Simulation summary

crystal & symmetry & theory & mixing energy relative to Hg5STe4 and Cd5STe4 in the Imm2 structure [meV atom⁻¹] \\
\hline
ordered Cd0.8Hg0.2S0.2Te0.8 & Imm2 & PBEsol & 12.34 \\